Simulation summary

Calculations on P21/c ZrO2 co-doped with 12.5% La on the cation sublattice and 6.25% F on the anion sublattice (0 GPa, Zr28La4O60F4 quasirandom supercell, single configuration) with DFT (LDA) (remark: not checked against measurements) yield a relative energy with respect to the ferroelectric Pca2_1 phase of -15.4 meV per formula unit.

Calculations on F on C's site in 4H-SiC [P63mc] (on the quasi-cubic site of C, net spin 1 μB at charge 0 and 0 μB at charge -1, in a metastable form at charge -1) with r2SCAN + one-dimensional multiphonon theory with HSE06 coupling (remark: one charge would lose its carrier to a band; such values missed their lab check badly, and real capture can be far faster) yield a σ_n (direct multiphonon, 300 K, q = 0) of 3e-17 cm².